r²SCAN predicts that Cd$_{4}$GeSiO$_{8}$ (space group P2/m) (keeping the Cd$_{4}$SnSiO$_{8}$ lattice) has a nearest-neighbor distance averaged over all atoms of 2.007 angstrom and a mean distance between the germanium site and the 6 closest atoms of 1.964 angstrom.
r²SCAN gives Ru2Si3 (space group P-4c2) (on the lattice of Pt2Si3) a nearest-neighbor distance averaged over all atoms of 2.432 angstrom and a mean first-shell distance ⟨R⟩ for the Ru site of 2.580 angstrom.